α-Al2O3 in R-3c, Ge on Al's site next to N on O's site, charge +1, spin 1/2, about C1 symmetry, nucleus: N with 1 Ge at 1.85 Å and 3 Al at 1.92 to 2.10 Å, part of the defect and with the most spin
functional: PBEsol on HSE06 geometries
isotropic hyperfine parameter A_iso of ¹⁴N: 17.6 MHz
¹⁴N anisotropic hyperfine constant b (A∥ = a + 2b): 34.1 MHz
¹⁴N nuclear quadrupole coupling constant: 4.59 MHz
spin-up minus spin-down electron count in the atom's Voronoi cell: 0.719 electrons

hexagonal BN, V(N)–C(B) pair, at the measured lattice, charge -1, spin 1/2, about C1 symmetry, nucleus: N with 3 B at 1.42 to 1.63 Å, part of the defect, 2.8 Å from the atom with the most spin
functional: PBEsol on HSE06 geometries
remark: this charge is never the stable one
isotropic hyperfine parameter A_iso of ¹⁴N: 0.26 MHz
¹⁴N anisotropic hyperfine constant b (A∥ = a + 2b): 0.50 MHz
¹⁴N nuclear quadrupole coupling constant: -2.42 MHz
spin-up minus spin-down electron count in the atom's Voronoi cell: 0.008 electrons

AlN, Li(Al)–Ga(Al) pair, charge 0, spin 1, about Cs symmetry, nucleus: N with 2 Al at 1.89 Å, 1 Ga at 1.93 Å and 1 Li at 2.27 Å, 3.46 Å from the atom with the most spin
functional: HSE06
isotropic hyperfine parameter A_iso of ¹⁴N: 11.3 MHz
¹⁴N anisotropic hyperfine constant b (A∥ = a + 2b): 17.0 MHz
¹⁴N nuclear quadrupole coupling constant: 4.99 MHz
EFG asymmetry parameter η: 0.29
spin-up minus spin-down electron count in the atom's Voronoi cell: 0.729 electrons
integrated s spin density inside the atomic PAW sphere: 0.017 electrons

wurtzite GaN in P63mc, Ge on Ga's site next to Li on Ga's site, charge 0, spin 1/2, about Cs symmetry, nucleus: N with 4 Ga at 1.94 to 1.96 Å, 2.99 Å from the atom with the most spin, mean of 2 alike
functional: PBEsol on HSE06 geometries
isotropic hyperfine parameter A_iso of ¹⁴N: 2.89 MHz
¹⁴N anisotropic hyperfine constant b (A∥ = a + 2b): 2.71 MHz
¹⁴N nuclear quadrupole coupling constant: 0.25 MHz
spin-up minus spin-down electron count in the atom's Voronoi cell: 0.051 electrons

zircon (ZrSiO4), N(O)–F(O) pair, charge +1, spin 1/2, about Cs symmetry, nucleus: N with 1 Si at 1.74 Å and 2 Zr at 2.22 to 2.30 Å, part of the defect and with the most spin
functional: r2SCAN on HSE06 geometries
remark: in a test radical the isotropic part was over 25% off the all-electron value
isotropic hyperfine parameter A_iso of ¹⁴N: 48.0 MHz
¹⁴N anisotropic hyperfine constant b (A∥ = a + 2b): 38.8 MHz

beta-Si3N4, Rh(i), charge -2, spin 1/2, about C3h symmetry, nucleus: N with 3 Si at 1.73 to 1.78 Å and 1 Rh at 2.55 Å, 2.55 Å from the atom with the most spin, mean of 3 alike
functional: r2SCAN on HSE06 geometries
remark: this charge is never the stable one; in a test radical the isotropic part was over 25% off the all-electron value
isotropic hyperfine parameter A_iso of ¹⁴N: 17.2 MHz
¹⁴N anisotropic hyperfine constant b (A∥ = a + 2b): 2.79 MHz

monoclinic ZrO2, N(O)–Ga(Zr) pair, charge +1, spin 1/2, on the O site with 3 Zr at a mean 2.09 Å, about C1 symmetry, nucleus: N with 1 O at 1.38 Å, 1 Ga at 1.93 Å and 2 Zr at 2.23 to 2.95 Å, part of the defect and with the most spin
functional: HSE06
remark: this charge is never the stable one
isotropic hyperfine parameter A_iso of ¹⁴N: 34.5 MHz
¹⁴N anisotropic hyperfine constant b (A∥ = a + 2b): 41.1 MHz
¹⁴N nuclear quadrupole coupling constant: -5.69 MHz
EFG asymmetry parameter η: 0.72
spin-up minus spin-down electron count in the atom's Voronoi cell: 0.785 electrons
integrated s spin density inside the atomic PAW sphere: 0.022 electrons

HfZrO4 in Pc, N(O)–C(O) pair, polar orthorhombic phase, Hf and Zr in alternate (001) planes, charge 0, spin 1/2, on the O site with 2 Hf and 2 Zr at a mean 2.19 Å and the O site with 2 Hf and 2 Zr at a mean 2.19 Å, about C1 symmetry, nucleus: N with 1 C at 1.43 Å, 2 Zr at 2.15 to 2.17 Å and 2 Hf at 2.41 to 2.56 Å, part of the defect, 1.43 Å from the atom with the most spin
functional: PBEsol on HSE06 geometries
isotropic hyperfine parameter A_iso of ¹⁴N: 1.44 MHz
¹⁴N anisotropic hyperfine constant b (A∥ = a + 2b): 7.60 MHz
spin-up minus spin-down electron count in the atom's Voronoi cell: 0.165 electrons